We ran DFT-r2SCAN on S_{i} in Nb4TaC4 (I4/m, tetragonal) and found that its S-induced change in net cell magnetic moment (one atom added) is 0.00 μB.